Calculations on Ni4PdLa (#65) with PBEsol yield a density of states within about 0.4 eV of the Fermi level of 1.228 states/eV per atom, a spin polarisation near the Fermi level of -19.02 % and a largest spin moment on one atom of 0.241 μB. With HISS, we obtain for the (100) surface of Rh3Pt7 (C2/m) (20.6 Å film) a density of states within about 0.2 eV of the Fermi level of 0.973 states/eV per atom.